RuAl (Pm-3m), Y migration by the vacancy mechanism, on Ru's site, paired with a vacancy of Ru / DFT (r2SCAN) / q_Bader(Y) at the transition state: 1.37 e / local magnetic moment on Y in the transition state: 0 Bohr magnetons / saddle-point relaxation volume: 17.2 Å^3 / d_min(Y-Al) at the TS: 2.77 Å / d_min(Y-Ru) at the TS: 2.88 Å
Ru (P6₃/mmc), substitutional Y / DFT (r2SCAN) / Y Bader charge: 1.47 e / Y magnetic moment: 0 Bohr magnetons / V_rel: 9.8 Å^3 / nearest Y–Ru separation: 2.74 Å